First-principles data

We ran DFT-PBEsol on Ag interface diffusion at the Cu(111) ∥ α-quartz SiO2(0001) CSL interface (O-terminated) (4:1 coincidence cell, rotation angle 0°, SiO2 strained by 2.8% and 2.8%) (remark: the same calculation in r2SCAN missed its lab check; an idealized interface) and found that its relative energy of substitutional Ag, referenced to the most stable Ag state there is 0.17 eV, its relative stability of the Ag_Cu–V_Cu pair (energy above the most stable Ag state there) is 0.00 eV and its energy difference between the Ag interstitial or interstitialcy and the most stable state of Ag there is 0.59 eV.